We ran r²SCAN+rVV10 on tetragonal Bi2Cd (I4122, #98) and found that its shortest Cd–Bi distance is 2.96 Å.
We ran r²SCAN+U on tetragonal F6Fr2NiRb (I4/mmm, #139) and found that its shortest Ni–F distance is 1.83 Å, its shortest Rb–F distance is 2.70 Å and its shortest Fr–F distance is 3.22 Å.
When monoclinic AmMoO6 (P21/c, #14) is calculated with DFT (r2SCAN), the shortest Am–O distance is 1.72 Å and the shortest Mo–O distance is 1.76 Å.
We ran DFT (r2SCAN) on tetragonal ordered Sr0.5Ca0.5WO4 (I-4m2, #119) and found that its shortest W–O distance is 1.77 Å, its shortest Ca–O distance is 2.43 Å and its shortest Sr–O distance is 2.46 Å.
We ran r²SCAN+rVV10 on triclinic C11H12O2 (P-1, #2) and found that its shortest H–O distance is 1.01 Å, its shortest C–H distance is 1.08 Å, its shortest C–O distance is 1.24 Å and its minimum C–C interatomic distance is 1.38 Å.
When Na3ZnIn3Cl8 (R-3m) is calculated with r²SCAN+rVV10, the shortest Zn–Cl distance is 2.49 Å, the shortest Na–Cl distance is 2.75 Å and the shortest In–Cl distance is 3.14 Å.
We ran DFT (r2SCAN) on monoclinic Na2O6TeZn2 (C2/m, #12) and found that its shortest Te–O distance is 1.94 Å, its shortest Zn–O distance is 2.09 Å and its shortest Na–O distance is 2.39 Å.
When rhombohedral O4ThU (R-3m, #166) is calculated with r²SCAN+U, the shortest U–O distance is 2.39 Å and the shortest Th–O distance is 2.40 Å.
When tetragonal Cs2O4Pu (I4/mmm, #139) is calculated with r²SCAN+U, the shortest Pu–O distance is 1.87 Å and the shortest Cs–O distance is 3.14 Å.
When V6CoRh (Pm-3) is calculated with DFT (r2SCAN), the minimum V–V interatomic distance is 2.30 Å, the shortest V–Co distance is 2.61 Å and the shortest V–Rh distance is 2.63 Å.
We ran DFT (r2SCAN) on orthorhombic Ni4Y2Zn5 (Fmmm, #69) and found that its shortest Ni–Zn distance is 2.41 Å and its shortest Y–Ni distance is 2.91 Å.
We ran DFT (r2SCAN) on Pt3BBi (C2/m) and found that its shortest Pt–B distance is 2.17 Å and its shortest Pt–Bi distance is 2.84 Å.
We ran r²SCAN+rVV10 on orthorhombic AgBr4CuLi2 (Pmn21, #31) and found that its shortest Cu–Br distance is 2.43 Å, its shortest Li–Br distance is 2.50 Å and its shortest Ag–Br distance is 2.69 Å.
When La4P3 (R-3m) is calculated with r²SCAN+rVV10, the shortest La–P distance is 2.91 Å.
We ran DFT (r2SCAN) on Ce3Pm2HoN6 (C2/m) and found that its shortest Ce–N distance is 2.48 Å, its shortest Ho–N distance is 2.48 Å and its shortest Pm–N distance is 2.55 Å.
When triclinic C12H9Cl2N3O4 (P-1, #2) is calculated with r²SCAN+rVV10, the shortest H–N distance is 1.02 Å, the shortest C–H distance is 1.08 Å, the shortest H–O distance is 1.08 Å, the shortest C–O distance is 1.23 Å, the shortest C–N distance is 1.32 Å and the minimum C–C interatomic distance is 1.37 Å.